First-principles data

Calculations on an O atom (bonded to 2 In and 1 Zn at 1.91 to 2.10 Å) in a-InZnO (In:Zn = 1:2) (non-defective cell, melt-quench realization 5) with HSE06 on r2SCAN geometries (remark: such values missed their lab check; a learned potential made the glass) yield a ¹⁷O quadrupolar coupling constant C_Q of 5.13 MHz.
With DD-PBE0 on HSE06 geometries, we obtain for substitutional Hf on the Si site adjacent to substitutional N on the O site in quartz (silicon(IV) oxide) [#154] (charge +2, spin 1/2, about C1 symmetry, nucleus: O with 1 Si at 1.63 Å and 1 Hf at 1.91 Å, 2.74 Å from the atom with the most spin) a ¹⁷O isotropic hyperfine coupling constant of -5.99 MHz, an electron–nuclear dipolar coupling constant T for ¹⁷O (A∥ = A_iso + 2T) of -2.79 MHz, a nuclear quadrupole coupling constant of ¹⁷O of -3.22 MHz and a N↑ − N↓ in the atom's Voronoi cell of 0.017 electrons.
With optB88-vdW//rev-vdW-DF2, we obtain for the reaction Ti(N(CH3)2)Cl2* → Ti(N(CH3)2)Cl* + Cl* on Si-terminated C49-TiSi2(021) (axes a < c < b) (remark: this method puts whole depositions too far uphill) a reaction energy at infinite separation of the adsorbed species of -0.46 eV.
With HSE06 on r2SCAN+rVV10 geometries, we obtain for Pca2₁ HfO2 with 6.25% Gd on cation sites, compensated by vacancies on 1.56% of O sites ((001) film with εxx = εyy = -2% in the film plane, one Hf30Gd2O63 SQS supercell, homogeneous reversal, former spacer layers carrying the polarization afterwards and former polar layers acting as spacers) (remark: not checked against measurements) a switching barrier Eb of 64.2 meV per formula unit.
With DFT (r2SCAN), we obtain for Ge on a lattice site adjacent to N in an interstitial position in elemental silicon-I (M_tot = 1 μ_B at q = 0, M_tot = 0 μ_B at q = -1, metastable state at q = 0) (remark: from an extrapolated curve; such barriers missed their lab check, and real ones can be far lower) a classical barrier for hole capture at charge state -1 (configuration-coordinate diagram) of 0.04 eV.
Calculations on the etch step *ZrBr + HBr(g) → *ZrBr-Br + H (on 1 O), where Br is shared with Zr (HBr splitting its H-Br bond; once the site has reacted with 1 HBr) on pristine monoclinic ZrO2(001) (computational cell spanning 1.07 nm² in the surface plane) with r2SCAN+rVV10 (remark: the surface is metastable, as it has a lower form) yield a zero-point vibrational energy (ZPVE) correction to the pre-reaction adsorption energy of 0.04 eV and a ZPE(product) − ZPE(separated reactants) of 0.15 eV.
With ωB97M-V/SMD//B3LYP-D4, we obtain for the second transition state in the aqueous cleavage of the Si-O bond of Si(CH3)(OH)2-OSiH3 (a cluster model of a low-k organosilicate) by acid hydrolysis with H3O⁺ (no further explicit waters, etchant at 1 mol/L, associative path; at this point: Si-O breaks) a WBI of the Si–O bond to the leaving group of 0.17, an IAO charge on the central Si atom of 1.83 e and a net atomic charge of the leaving O from IAO population analysis of -0.85 e.
With DFT (r2SCAN), we obtain for a Ga atom (bonded to 4 O; 3.40 Å from the defect) at an O vacancy with one H 2.5 Å away (charge -1; as H on metal; the missing O was bonded to 3 In and 1 Ga; the metals nearest to the vacant site are Ga at 1.6 Å, In at 2.1 Å, In at 2.2 Å, In at 2.4 Å and In at 3.6 Å) in amorphous phase of In-Ga-Zn-O with 10:1:1 cation stoichiometry (remark: such values missed their lab check; a learned potential made the glass; the structure isn't a minimum in HSE06; metals trap two of the electrons, and in HSE06 such forms are almost never as stable as charge +1) a C_Q(⁷¹Ga) of 13.0 MHz and an asymmetry ηQ of the quadrupole coupling tensor of 0.17.
With r2SCAN+rVV10, we obtain for the reaction Hf-N + H2 → Hf-H + H-N of one molecule with one Hf-N bond in Hf2Si2O5N2 with an amorphous structure (typical-bond average, N = 3) (remark: barely checked against measurements; a learned potential made the glass; probably about 0.2 eV too low, to judge by coupled cluster on molecules; the search is unsure in glasses with a metal; at some sites the attacked bond doesn't fully break; at some sites the product is barely a minimum; at some sites a higher saddle may lie on the way; at some sites it includes a lasting rearrangement of the glass) a reaction barrier measured from the free molecule and the empty glass of 2.03 eV.
Calculations on SiH3(NMe2) adsorbed on bare monoclinic WO3(001) (non-dissociative adsorption, θ = 0.92 nm⁻²) with rev-vdW-DF2//r2SCAN+rVV10 (remark: not checked against measurements; at best metastable, as a reacted form is lower in r2SCAN+rVV10) yield an adsorption energy (negative if bound) of -0.66 eV.
With RPBE on rescaled rev-vdW-DF2 geometries, we obtain for Sc substituting for one Si atom at a depth of 1.9 Å in Si-terminated TaSi2(10-12) (remark: the same calculation in rev-vdW-DF2 missed its lab check on pure metals) an energy to replace one silicon atom with scandium using the elemental solids as reservoirs of 1.77 eV and an energy change on moving the impurity to this site from an equivalent site 4.2 Å below the surface of 0.36 eV.
With r2SCAN on r2SCAN+rVV10 geometries, we obtain for a Cl atom (bonded to 3 Co of the surface) of the adsorbed product of the step AlCl3 → AlCl2* + Cl* on clean (0001) surface of cobalt (surface coverage 1.19 nm⁻²) (remark: the product may have lower forms) a ground-state partial charge on Cl from Bader analysis of -0.54 e, a q_Bader(Cl) with the core hole (hole charge included) of -0.04 e and a Bader electrons gained by the adsorbate upon core-hole creation (overestimates the charge transfer) of 0.56.
With r2SCAN+rVV10, we obtain for an N atom (in C11H24HfN3; bonded to 2 C and Hf; N-C 1.45 Å, N-Hf 2.03 Å) of reacted HfCp(NMe2)3 (turned into C11H24HfN3 (with H from the slab, on O)) on β-Si3N4(0001) with 6.0 OH and 6.0 NH per nm² (coverage 0.67 per nm²) (remark: the surface is metastable, as it has a lower form; other products may be lower) a perpendicular height above the outermost heavy atom of the adsorbate-free substrate of 1.9 angstrom.
Calculations on Cr diffusion via vacancies in IrO2 (iridium(IV) oxide) [#136] (replacing iridium, with an iridium-site vacancy as its partner) with RPBE on r2SCAN geometries (remark: not checked against measurements; activation energies built on it missed their lab check) yield an Em (3D) of 3.90 eV and a peak energy of the highest impurity–vacancy exchange step, measured from the most strongly bound impurity–vacancy pair of 2.57 eV.
With r2SCAN on r2SCAN+rVV10 geometries, we obtain for a free-standing (110) film of 6 cation layers cut from rutile (P42/mnm) TiO2 (2×1 cell, bare, doped with 2 Sc for Ti and 1 O vacancy per 38 Å² cell, dopants in the second cation layer) (remark: not checked against measurements) a solution energy (taking up bixbyite Sc2O3 and giving off rutile TiO2) of 0.900 eV per Sc and a Δ(E_vac,near − E_vac,far) on doping (faces near to and far from the dopants) of -0.49 eV.
Calculations on Ge on Ga's site with added H near the interface of Al2O3 on GaN(0001) (3.5 Å inside GaN from interface 1, Al2O3/GaN on the (0001) Ga face) with DFT (r2SCAN) (remark: one site in one model; the passivant doesn't stay bonded at the defect; its depth differs with its charge; not checked against measurements) yield an Eb,H (positive if bound) w.r.t. interstitial H 5.1 Å into GaN at EF = EV(GaN) of 0.92 eV and an Eb (positive = bound) vs. H_i at 5.1 Å depth in GaN, EF = (EV + EC)/2 of GaN of 0.92 eV.